* bare non-crystalline InGaZnO₄, N atom (bonded to 2 C and Si, and to Zn of the surface) of intact adsorbed SiH3(NMe2), coverage 0.86 per nm²: r²SCAN on r²SCAN+rVV10 geometries (remark: one small patch, and a learned potential made the glass; at best metastable, as a reacted form is lower) atoms-in-molecules (AIM) charge on N in the ground state -1.38 e, atoms-in-molecules (AIM) charge on N with the core vacancy present and its charge counted -1.27 e, adsorbate Bader electron gain in the core-hole state (overstates charge transfer) 0.30
* bare Pnma-NiSi(010) (shortest cell edge along b), N atom (in N2; bonded to N) of reacted N2O (split into N2 (on Ni) and O (on Si)), coverage 0.89 per nm²: r²SCAN on r²SCAN+rVV10 geometries (remark: the thin slab distorts; the surface is metastable, as it has a lower form; other products may be lower) atoms-in-molecules (AIM) charge on N in the ground state 0.26 e, atoms-in-molecules (AIM) charge on N with the core vacancy present and its charge counted -0.62 e, adsorbate Bader electron gain in the core-hole state (overstates charge transfer) 0.99
* bare (0001) β-Si₃N₄, surface N atom (bonded to H and 2 Si; 0.3 Å below the adsorbate-free surface's top heavy atom) beside reacted HF (split into F (on Si) and H (on N)), coverage 0.67 per nm²: r²SCAN on r²SCAN+rVV10 geometries (remark: the surface is metastable, as it has a lower form; other products may be lower) atoms-in-molecules (AIM) charge on N in the ground state -1.97 e, atoms-in-molecules (AIM) charge on N with the core vacancy present and its charge counted -1.55 e
* wurtzite AlN in P63mc, Mg on Al's site next to a vacancy of N, charge 0: r2SCAN (remark: the vacancy's electrons may be shared out unevenly) average partial charge from Bader analysis of 2 nitrogen atoms 3.7 Å away from the defect center -2.40 e, average partial charge from Bader analysis of 2 aluminum atoms 3.7 Å away from the defect center 2.40 e
* bare Si0.5Ge0.5(100), with buckled dimers (p(2×2)), N atom (bonded to 2 C, and to Si of the surface) of intact adsorbed pyridine, coverage 0.82 per nm²: r²SCAN on r²SCAN+rVV10 geometries (remark: one random arrangement of the alloy; less sure, as electrons probably drifted into a level that the hole pulls down) atoms-in-molecules (AIM) charge on N with the core vacancy present and its charge counted -1.35 e, adsorbate Bader electron gain in the core-hole state (overstates charge transfer) 0.52
* amorphous HfO₂ bearing 6.7 OH groups per square nanometer, N atom (bonded to H, C and N) of intact adsorbed 1,2,4-triazole, coverage 0.84 per nm²: r²SCAN on r²SCAN+rVV10 geometries (remark: one small patch, and a learned potential made the glass) atoms-in-molecules (AIM) charge on N in the ground state -0.90 e, atoms-in-molecules (AIM) charge on N with the core vacancy present and its charge counted -1.05 e, adsorbate Bader electron gain in the core-hole state (overstates charge transfer) 0.16
* Pd₂Si in P-62m, no. 189, diffusion of interstitial nitrogen, at the highest saddle for diffusion along [001], N next to 1 Si and 2 Pd, host Si displaced off the lattice sites: r2SCAN Bader charge on N -1.48 e, nitrogen atomic volume V from Bader partitioning 10.4 Å3
* SiO₂(101) (α-cristobalite, single SiOH: 4.9 nm⁻²), N atom (in AlClH2N; bonded to 2 H and Al; accepting an H bond from O) of the adsorbed product of the step O-AlCl2* + NH3 → O-AlCl(NH2)* + HCl (earlier: AlCl3 monomer binds at O-H and loses Cl as HCl), coverage 0.61 per nm²: r²SCAN on r²SCAN+rVV10 geometries (remark: the product may have lower forms) atoms-in-molecules (AIM) charge on N in the ground state -1.57 e, atoms-in-molecules (AIM) charge on N with the core vacancy present and its charge counted -1.34 e, adsorbate Bader electron gain in the core-hole state (overstates charge transfer) 0.14
* 4H-SiC in P6₃mc, no. 186, complex of arsenic replacing silicon and nitrogen replacing carbon, 4H polytype, charge 0, on the Si site with 4 C at 1.88 to 1.89 Å and the C site with 4 Si at 1.88 to 1.90 Å, atom: N with 3 Si at 1.73 to 1.77 Å, part of the defect: r2SCAN QTAIM atomic charge of N in the ground state -2.27 e
* bare (100) face of TiN, N atom (bonded to 2 C and Ta, and to Ti of the surface; one of 3 alike) of intact adsorbed Ta(NMe2)5, coverage 0.86 per nm²: r²SCAN on r²SCAN+rVV10 geometries atoms-in-molecules (AIM) charge on N in the ground state -1.27 e, atoms-in-molecules (AIM) charge on N with the core vacancy present and its charge counted -1.21 e, adsorbate Bader electron gain in the core-hole state (overstates charge transfer) 0.67, highest minus lowest initial-state N 1s core-level shift (CLS) among like atoms 0.10 eV
* bare (110) face of RuAl, N atom (in C4H12N2Si; bonded to 2 C and Si) of reacted SiH2(NMe2)2 (split into C4H12N2Si (on Al and Ru) and 2 × H (on Ru)), coverage 1.00 per nm²: r²SCAN on r²SCAN+rVV10 geometries (remark: other products may be lower) atoms-in-molecules (AIM) charge on N in the ground state -1.53 e, atoms-in-molecules (AIM) charge on N with the core vacancy present and its charge counted -1.33 e, adsorbate Bader electron gain in the core-hole state (overstates charge transfer) 0.69
* h-BN, silicon replacing boron, at the measured lattice, charge +1: r2SCAN average partial charge from Bader analysis of 3 nitrogen atoms 1.7 Å away from the defect center -2.25 e, N Bader charge (one atom, 2.0 Å from the defect center) -2.28 e, average partial charge from Bader analysis of 7 boron atoms 2.7 Å away from the defect center 2.23 e, average partial charge from Bader analysis of 2 boron atoms 2.8 Å away from the defect center 2.21 e, average partial charge from Bader analysis of 2 nitrogen atoms 3.0 Å away from the defect center -2.22 e, average partial charge from Bader analysis of 4 nitrogen atoms 3.5 Å away from the defect center -2.22 e
* wurtzite GaN, antisite nitrogen on the gallium sublattice, charge 0: r2SCAN N Bader charge (one atom, 3.1 Å from the defect center) -1.62 e, average partial charge from Bader analysis of 3 gallium atoms 3.4 Å away from the defect center 1.62 e
* Si2N2O in Cmc21, N on O's site next to a vacancy of O, charge +1, atom: N with 2 Si at 1.61 Å, part of the defect: r2SCAN QTAIM atomic charge of N in the ground state -2.22 e, change in N Bader charge relative to the perfect crystal 0.09 e
* clean (-111) face of ZrO₂ in the monoclinic phase, N atom (bonded to 2 C and Si, and to Zr of the surface) of intact adsorbed SiMe3(NMe2), coverage 0.75 per nm²: r²SCAN on r²SCAN+rVV10 geometries atoms-in-molecules (AIM) charge on N in the ground state -1.48 e, atoms-in-molecules (AIM) charge on N with the core vacancy present and its charge counted -1.31 e, adsorbate Bader electron gain in the core-hole state (overstates charge transfer) 0.14
* Si(100)-(2×1), with one OH and one H on each dimer, and every OH on the same side of the row, N atom (in a molecule with no bond to the surface; bonded to 2 C and Si; accepting an H bond from O) of intact adsorbed SiMe3(NMe2), coverage 0.85 per nm²: r²SCAN on r²SCAN+rVV10 geometries atoms-in-molecules (AIM) charge on N in the ground state -1.49 e, atoms-in-molecules (AIM) charge on N with the core vacancy present and its charge counted -1.31 e, adsorbate Bader electron gain in the core-hole state (overstates charge transfer) 0.11
* clean Rh(111) surface, N atom (in C4H12N2Si; bonded to 2 C and Si, and to Rh of the surface) of reacted SiH2(NMe2)2 (split into C4H12N2Si (on Rh) and 2 × H (on Rh)), coverage 1.01 per nm²: r²SCAN on r²SCAN+rVV10 geometries (remark: other products may be lower) atoms-in-molecules (AIM) charge on N in the ground state -1.41 e, atoms-in-molecules (AIM) charge on N with the core vacancy present and its charge counted -1.29 e, adsorbate Bader electron gain in the core-hole state (overstates charge transfer) 0.72
* clean Si-Co-Si trilayer-terminated CoSi₂(111), N atom (in C2H8NSi; bonded to 2 C and Si, and to Si of the surface) of reacted SiH3(NMe2) (split into C2H8NSi (on Co and Si) and H (on Co and Si)), coverage 0.91 per nm²: r²SCAN on r²SCAN+rVV10 geometries (remark: other products may be lower) atoms-in-molecules (AIM) charge on N in the ground state -1.63 e, atoms-in-molecules (AIM) charge on N with the core vacancy present and its charge counted -1.40 e, adsorbate Bader electron gain in the core-hole state (overstates charge transfer) 0.53
* monoclinic HfO₂(010) slab contacted on both sides by TiN(001), with a surplus of 3.7 O atoms nm⁻², added N atom (bonded to 2 Ti at 1.87 to 1.94 Å and 1 Hf at 1.99 Å; 1.7 Å into the monoclinic HfO2(010) from the electrode's outer plane) at interstitial N (1.7 Å into the monoclinic HfO2(010) from the electrode's outer plane) in a stack: r2SCAN (remark: one small model of the interface; includes a wider rearrangement of the stack) nitrogen net charge from Bader partitioning of the ground-state density -1.36 e, screening charge (electrons gained) on the core-hole atom in bands within roughly 1 eV of EF 0.00
* clean Ru(0001) surface, N atom (bonded to 2 C and Si, and to Ru of the surface) of intact adsorbed SiMe3(NEt2), coverage 0.99 per nm²: r²SCAN on r²SCAN+rVV10 geometries atoms-in-molecules (AIM) charge on N in the ground state -1.41 e, atoms-in-molecules (AIM) charge on N with the core vacancy present and its charge counted -1.29 e, adsorbate Bader electron gain in the core-hole state (overstates charge transfer) 0.46
* clean Ir(111) surface, N atom (bonded to 2 C and Ti) of intact adsorbed Ti(NMe2)4, coverage 0.98 per nm²: r²SCAN on r²SCAN+rVV10 geometries atoms-in-molecules (AIM) charge on N in the ground state -1.24 e
* gaseous tetrakis(dimethylamino)silane (Si(NMe2)4), N atom (bonded to 2 C and Si; one of 4 alike), isolated molecule: r²SCAN on r²SCAN+rVV10 geometries atoms-in-molecules (AIM) charge on N in the ground state -1.56 e, atoms-in-molecules (AIM) charge on N with the core vacancy present and its charge counted -1.34 e
* clean Mo(110) surface, N atom (bonded to 4 Mo of the surface) of reacted NF3 (split into N (on Mo) and 3 × F (on Mo)), coverage 0.89 per nm²: r²SCAN on r²SCAN+rVV10 geometries (remark: other products may be lower) atoms-in-molecules (AIM) charge on N in the ground state -1.24 e, atoms-in-molecules (AIM) charge on N with the core vacancy present and its charge counted -1.16 e, adsorbate Bader electron gain in the core-hole state (overstates charge transfer) 0.93
* Al₂Cu in I4/mcm, no. 140, N bound to the Cu vacancy, N next to 4 Al: r2SCAN Bader charge on N -2.44 e, nitrogen atomic volume V from Bader partitioning 16.1 Å3
* rutile GeO₂ in P4₂/mnm, no. 136, complex of fluorine replacing oxygen and nitrogen replacing oxygen, charge 0, atom: N with 3 Ge at 1.81 to 1.85 Å, part of the defect: r2SCAN QTAIM atomic charge of N in the ground state -1.58 e
* gaseous ammonia (NH3), N atom (bonded to 3 H), isolated molecule: r²SCAN on r²SCAN+rVV10 geometries atoms-in-molecules (AIM) charge on N in the ground state -1.19 e, atoms-in-molecules (AIM) charge on N with the core vacancy present and its charge counted -1.20 e
* bare W(110), N atom (bonded to 3 W of the surface) of reacted NF3 (split into N (on W) and 3 × F (on W)), coverage 0.88 per nm²: r²SCAN on r²SCAN+rVV10 geometries (remark: other products may be lower) atoms-in-molecules (AIM) charge on N in the ground state -1.28 e, atoms-in-molecules (AIM) charge on N with the core vacancy present and its charge counted -1.18 e, adsorbate Bader electron gain in the core-hole state (overstates charge transfer) 0.91
* added nitrogen atom in amorphous Ru₅₀Ta₅₀, in one cell, at the most stable site, with nearby atoms Ta 2.04, Ta 2.06, Ru 2.09, Ta 2.09, Ta 2.17 Å away: r2SCAN (remark: a learned potential made the glass) Bader charge on N -1.56 e, estimated partial volume per N atom 6.3 Å3, greatest distance moved by a host atom (one of the tantalum atoms) 0.45 angstrom
* monoclinic ZrO2(010) between TiN(001) electrodes with 5.5 more O per nm², N atom (bonded to 6 Ti at 2.10 to 2.20 Å; 2.9 Å from the defect's centre; 4.3 Å into the electrode from the electrode's outer plane) at O on N's site (4.3 Å into the electrode from the electrode's outer plane) in a stack: r2SCAN (remark: one small model of the interface) nitrogen net charge from Bader partitioning of the ground-state density -1.83 e
* hydroxylated MgO(111), with 13.1 bridging OH per nm², N atom (in C6H18HfN3; bonded to 2 C and Hf; accepting an H bond from O; one of 3 alike) of the adsorbed product of the step O-H* + Hf(NMe2)4 → O-Hf(NMe2)3* + HNMe2, coverage 1.09 per nm²: r²SCAN on r²SCAN+rVV10 geometries (remark: the product may have lower forms) atoms-in-molecules (AIM) charge on N in the ground state -1.30 e, atoms-in-molecules (AIM) charge on N with the core vacancy present and its charge counted -1.20 e, adsorbate Bader electron gain in the core-hole state (overstates charge transfer) 0.16, highest minus lowest initial-state N 1s core-level shift (CLS) among like atoms 0.22 eV